Simulation summary

When a C atom (in C6H17N2OZr; bonded to 3 H and C; one of 2 alike) of the adsorbed product of the step O-Zr(NEtMe)3* + H2O → O-Zr(NEtMe)2(OH)* + HNEtMe (earlier: Zr(NEtMe)4 binds at O-H and loses NEtMe as HNEtMe) on SiO2(101) (α-cristobalite, single SiOH: 4.9 nm⁻²) (at a coverage of 0.61/nm²) is calculated with r2SCAN+rVV10 (remark: the product may have lower forms), the internuclear distance of the carbon-hydrogen bond is 1.09 Å, the d_C-C is 1.53 Å and the height h above the top non-H atom of the adsorbate-free slab is 1.7 Å.